DFT results

Formula, Symmetry, System, Functional, Remark, Result
InP, -, "substitutional Ti on the In site, most favourable atomic arrangement for each defect charge", hybrid DFT (HSE06), -, "relaxation volume ΔV_rel of the 0 charge state -5.4 Å³; lower bound over defect orientations of the formation energy change per unit tensile biaxial strain in the (001) plane, defect charge 0 14 meV/%; maximum dE_f/dε over defect orientations for biaxial tensile strain in the (001) plane, charge state 0 37 meV/%; strain derivative of the defect formation energy for uniaxial stress along [110] (tensile strain positive), charge state 0, minimum over defect orientations 7 meV/%; strain derivative of the defect formation energy for uniaxial stress along [110] (tensile strain positive), charge state 0, maximum over defect orientations 18 meV/%"
Cl⁺ fragment ion production via e⁻ + MoCl2(NH2) → MoCl(NH2) + Cl⁺ + 2e⁻ in the gas phase, -, -, B2GP-PLYP-D3(BJ)//ωB97X-D3(BJ), not checked against measurements, 0 K thermochemical threshold energy 17.12 eV
"Hf0.5Zr0.5O2 (polar orthorhombic, No. 29) doped with In and Ta on 6.25% and 6.25% of the cation sites respectively", -, "unstressed, a single quasi-random Hf14Zr14In2Ta2O64 supercell, uniform P reversal in which polar and spacer layers trade places", r2SCAN+rVV10, this method missed its lab check; another path to the same state is lower; real films switch at far lower fields, "forward-switching intrinsic Ec, from the steepest gradient of the energy–polarization path 14.1 MV/cm; homogeneous-switching coercive field from the path's steepest slope, backward 14.6 MV/cm"
bare Si(100) p(2×2) surface with tilted dimers, -, "surface Si atom (bonded to 3 Si, and to O of the adsorbate; 0.4 Å below the adsorbate-free surface's top heavy atom) beside intact adsorbed acetone, at a coverage of 0.85/nm²", r2SCAN on r2SCAN+rVV10 geometries, -, ground-state q_Bader(Si) 0.87 e; Bader charge of Si with the core hole (hole charge included) -0.29 e
unsupported (101) nanosheet comprising 8 cationic layers of orthorhombic Pca21-ZrO2, -, "top and bottom surfaces each with 2 adsorbed H2O per 37 Å² cell, polar direction c", LDA on r2SCAN+rVV10 geometries, not checked against measurements; it may have no barrier to the lower form; sensitive to the arrangement of H; only metastable, electron potential energy in vacuum outside the positive polar surface minus that outside the negative one -1.82 eV
aqueous Si-Si bond oxidation reaction Si(OH)3-SiH3 + H2O2 (cluster model of silicon), -, "microsolvated by 2 additional H2O, c(etchant) = 1 mol/L, oxidation in multiple steps", ωB97M-V/SMD//B3LYP-D4, this method missed its lab check, electronic energy of the post-reaction complex with respect to the separated reactants -596.3 kJ mol⁻¹
"V_O defect in the interface region of a-SiO2 on a-InGaZnO4, interface model 2", -, 0.5 Å from interface 2 on the amorphous InGaZnO4 side, hybrid DFT (HSE06), one site in one model; one charge is only metastable; the glass itself may hold the carrier; the defect moves or rebonds away from this site; a lower structure may be missing; this method missed its lab check, defect level (+2/0) above EV of a-InGaZnO4 3.15 eV
"H-transfer step from adsorbed CH3NH to the Co(0001) surface, CH3NH* → CH2NH* + H*", -, -, rev-vdW-DF2, this method missed its lab check, reaction barrier measured from the adsorbed reactant 0.67 eV
Mo3Al, Pm-3n, Al on Mo's site, r2SCAN + defect scattering theory, not checked against measurements, "residual resistivity increase per at.% of defects, dilute limit 33.4 μΩ cm per at.%"
AlPdLu, P-62m, relaxed using the r2SCAN functional, HSE06 + Boltzmann transport with a constant mean free path, not checked against measurements, "orbital MR (B ⊥ I, Bλ = 100 T nm, three-axis average) 2.3 %; orbital MR (B ⊥ I, Bλ = 1000 T nm, three-axis average) 56 %; orbital LMR at B × MFP = 100 T nm (mean of three axes) 1.2 %; orbital LMR at B × MFP = 1000 T nm (mean of three axes) 25 %"
asymmetric 41.0° grain boundary (1 -11 7)/(3 -3 1) (Σ57) in fcc Rh, -, -, DFT (r2SCAN), -, site-to-nucleus distance of the largest interstitial site 2.12 Å
the reactant complex of the gas-phase ligand exchange NiCl2 + Si2H6 → NiHCl + SiH3SiH2Cl, -, triplet, PBE0-D3(BJ)//ωB97X-D3(BJ), not checked against measurements, ΔH(298 K) relative to separated reactants -41.3 kJ mol⁻¹
"SiO2 (amorphous, 4.1 surface F per nm²)", -, "reaction aniline → NHPh* + H* (by N-H scission, opening one of the surface's Si-O bonds), 1.45 nm² periodic slab, gas held at 10 Pa", transition-state theory on ωB97M-V//r2SCAN+rVV10, r2SCAN+rVV10 missed its lab check on sticking probabilities; one patch of a glass that a learned potential made; the slab has a lower form; with estimated vibrations, "lg(k/s⁻¹) for the reaction starting from the adsorbed state, 250 °C -1.6"
solid Rh(cod)(C5H6B) (C5H6B has SMILES B1C=CC=C[CH-]1), -, "molecular crystal, P21/c, Z = 4 (primitive cell), ordered model of the disordered structure", rev-vdW-DF2, "this method missed its lab check on differences between like compounds; the crystal's bond lengths may be wrong, to judge by measurements; this functional's sublimation energies depend on the pseudopotentials", "static sublimation energy without vibrational contributions 103.1 kJ mol⁻¹; subl. enthalpy (298 K, ΔE_static − 2RT approximation) 98.1 kJ mol⁻¹; E(unrelaxed isolated molecule) − E(crystal per molecule) 105.5 kJ mol⁻¹; energy change upon gas-phase geometry optimization of a molecule extracted from the crystal -2.4 kJ mol⁻¹"
unsupported (-101) nanosheet comprising 8 cationic layers of m-Hf0.5Zr0.5O2 (P21/c), -, "layered Hf/Zr ordering, 1 adsorbed HF per face, 35 Å² surface cell", PBEsol on r2SCAN+rVV10 geometries, not checked against measurements, "surface energy σ (mean of both faces, relative to the crystal and free HF at 0 K) 0.37 J/m2; energy with respect to the bulk monoclinic (P21/c) phase and isolated HF at 0 K 100.8 meV per cation; [E(slab + n HF) − E(bare slab) − n E(HF)]/n -2.261 eV"
H2O(a) + Cl(a) → HCl(a) + OH(a) on C54 TiSi2(111) (Si-terminated), -, -, RPBE//rev-vdW-DF2, -, activation barrier from reactants adsorbed at infinite separation 0.28 eV
amorphous Ta2O5 with 4.7×10¹⁴ OH/cm², -, "reaction O-H* + hexyne → O-(hexyne·H)* (hexyne = 3-hexyne), surface cell area 1.27 nm²", rev-vdW-DF2//r2SCAN+rVV10, not checked against measurements; one patch of a glass that a learned potential made; the slab has a lower form, "annealed-surface reaction energy, separated reactants to adsorbed products -1.66 eV"
clean (100) surface of TiN, -, "MoCl5 adsorbed on a full inhibitor layer of benzotriazole (bound by benzotriazole → C6H4N3* + ½ H2; 5.0 per nm²), surface cell area 1.78 nm²", transition-state theory on optB88-vdW//r2SCAN+rVV10, "not checked against measurements; its electronic state is in doubt; the adsorbed precursor is ionized, so this holds only at about one per cell; with estimated vibrations", "Arrhenius activation energy Ea,des for desorption of the intact molecule, T = 400 °C 1.05 eV; log10 of the molecular desorption rate constant in s⁻¹ at 250 °C 6.7; log10 of the molecular desorption rate constant in s⁻¹ at 400 °C 9.0; log10 of the molecular desorption rate constant in s⁻¹ at 550 °C 10.4"
clean Mo(110), -, "surface Mo atom (bonded to 10 Mo, and to Hf of the adsorbate; 0.1 Å above the adsorbate-free surface's top heavy atom) beside intact adsorbed HfCp2Me2, at a coverage of 0.89/nm²", PBEsol ΔSCF on r2SCAN+rVV10 geometries, "its lab check passed, but had no case like this; partly dissociated, with a bond stretched by over 18%; at best metastable, as a reacted form is lower", binding energy Eb of the molybdenum 3d5/2 level with respect to the Fermi energy after calibration to one experimental line 227.75 eV; ΔEB(Mo 3d5/2) relative to the substrate line -0.14 eV
abstraction reaction SiF4 + CH3 → SiF3 + CH3F in the gas phase, -, -, transition-state theory with Eckart tunneling on ωB97M-V//ωB97X-D3(BJ), -, log10 of the reaction efficiency k/k_coll at 100 °C in the high-pressure limit -40.9; log10 of the reaction efficiency k/k_coll at 200 °C in the high-pressure limit -32.9; log10 of the reaction efficiency k/k_coll at 300 °C in the high-pressure limit -27.7; log10 of the reaction efficiency k/k_coll at 400 °C in the high-pressure limit -24.0
a-InGaZnO4 with OH coverage of 6.9 nm⁻², -, "C atom (bonded to 2 H, O and C) of intact adsorbed EtOH, at a coverage of 0.86/nm²", r2SCAN+rVV10, "one small patch, and a learned potential made the glass; the surface is metastable, as it has a lower form", d_C-H 1.09 Å; d_C-O 1.44 Å; length of the C–C bond 1.51 Å; height h above the top non-H atom of the adsorbate-free slab -1.0 Å
3-atom Cu cluster on the hydroxylated α-Al2O3(0001) surface (bridging OH density 15.3 nm⁻²), -, "lowest-energy isomer identified, without surface reaction", rev-vdW-DF2, the same calculation in r2SCAN+rVV10 missed its lab check; may include a change of the surface itself, ΔE for detaching one adatom to infinite separation on the surface 0.90 eV
aqueous-phase Si(CH2NH2)(OH)2-OSiH3, -, "before any attack on the bond shown by the dash, its lowest tautomer has a proton moved", B3LYP-D4/C-PCM, -, Si–O distance to the leaving group 1.664 Å
gaseous boron trichloride (BCl3), -, "Cl atom (bonded to B; one of 3 alike), free molecule", RPBE ΔSCF on r2SCAN+rVV10 geometries, -, binding energy Eb of the chlorine 2p3/2 level with respect to the vacuum level on a scale anchored to one measured peak 206.78 eV; Cl 2p3/2 XPS chemical shift referenced to the Cl atom bonded to H in the free HCl molecule -0.61 eV
reaction 3 Rh(Me-amd)(CO)2(g) + 4 SiH4(g) → Rh3Si4(s) + 9/4 HMe-amd(g) + 3/4 CH3NCCH2(g) + 3/4 HCN(g) + 6 CO(g) + 8 H2(g), -, "HMe-amd: N,N'-dimethylacetamidine, Me-amd: N,N'-dimethylacetamidinate", ωB97M-V with measured sublimation enthalpies and rev-vdW-DF2's formation energy of the solid, this method missed its lab check, reaction enthalpy ΔH at T = 298 K -3.93 eV
Al3Hf4, P6/mmm, relaxed using the r2SCAN functional, DFT (PBEsol), -, ballistic conductance per unit area across the (0001) plane 0.466 ×10¹⁵ S/m²; ballistic conductance per unit area across the (10-10) plane 0.265 ×10¹⁵ S/m²; ballistic conductance per unit area across the (11-20) plane 0.270 ×10¹⁵ S/m²; ballistic conductance per unit area across the (10-11) plane 0.407 ×10¹⁵ S/m²
hydrogenated amorphous carbon (a-C:H) with 36% H (modelled as C96H54), -, "one CH4 molecule, at one cell's lowest site, centred 2.32 Å from the nearest atom of the undisturbed glass, closest contact H to H 1.84 Å, at rest", r2SCAN+rVV10, the glass is a bond-switching model, rigid-host harmonic frequency ω of guest mode 7 (in descending order of frequency) 1340 1/cm; rigid-host harmonic frequency ω of guest mode 8 (in descending order of frequency) 1320 1/cm; rigid-host harmonic frequency ω of guest mode 9 (in descending order of frequency) 1320 1/cm; rigid-host harmonic frequency ω of guest mode 10 (in descending order of frequency) 430 1/cm; rigid-host harmonic frequency ω of guest mode 11 (in descending order of frequency) 380 1/cm; rigid-host harmonic frequency ω of guest mode 12 (in descending order of frequency) 310 1/cm
C, Fd-3m, "vacancy next to a vacancy, charge 0, spin 1, about C2 symmetry, nucleus: C with 3 C at 1.50 to 1.51 Å, 2.64 Å from the atom with the most spin, mean of 2 alike", DD-PBE0 on HSE06 geometries, the ground state is unsure; may be spin-contaminated, A_iso(¹³C) -34.0 MHz; ¹³C anisotropic hyperfine parameter b (A∥ = a + 2b) -12.9 MHz; atomic spin population (Voronoi partitioning) -0.253 electrons
non-crystalline Ga2O3, -, "Ga atom (bonded to 4 O at 1.80 to 1.84 Å), quenched structure 1, no defects", HSE06 on r2SCAN geometries, "such values missed their lab check; a learned potential made the glass; the sign means little, as η is near 1", C_Q(⁷¹Ga) -6.2 MHz
MgCp2 adsorbed on bare monoclinic HfO2(-111), -, "intact molecule, surface coverage 0.76 nm^-2", ωB97M-V//r2SCAN+rVV10, "not checked against measurements; partly dissociated, with a bond stretched by over 18%", ΔE_ads (negative means binding) -2.35 eV
the gas-phase reaction MoO2HI → MoO2 + HI, -, -, transition-state theory on ωB97M(2)//PBE0-D3(BJ), not checked against measurements; the saddle lies below the separated products; the products need a change of spin, log10 of the high-pressure-limit unimolecular rate constant k∞ in s⁻¹ at 200 °C -18.0; log10 of the high-pressure-limit unimolecular rate constant k∞ in s⁻¹ at 300 °C -11.9; log10 of the high-pressure-limit unimolecular rate constant k∞ in s⁻¹ at 400 °C -7.6
rutile MgF2, -, "substitutional Ge on the Mg site, atoms exchanged with reservoirs of the pure elements", hybrid DFT (HSE06), not checked against measurements, formation energy (EF = Eg/2) 6.03 eV; thermodynamically stable charge state at EF = E_VBM + Eg/2 0.00 e; defect formation energy of the +2 charge state for EF at the valence band edge -3.00 eV; defect formation energy of the 0 charge state for EF at the valence band edge 6.03 eV; defect formation energy of the -1 charge state for EF at the valence band edge 14.95 eV